Calculated properties

Ni<sub>2</sub>AgIn<sub>2</sub> in P3m1, (11-20) slab, 8.6 Å thick film by PBEsol => E<sub>vac</sub> − E<sub>F</sub> 4.45 eV
BaLaAu4 in P6/mmm, (11-20) surface, 7.1 Å film by r2SCAN+SOC => E<sub>vac</sub> − E<sub>F</sub> 3.43 eV
double perovskite lanthanum zinc titanate, (010) slab, 8.4 Å thick film by PBEsol => E<sub>surf</sub> 1.06 J m-2
xenotime holmium phosphate, (110) slab, 4.9 Å thick film by HISS => theoretical band gap E<sub>g</sub> 6.84 eV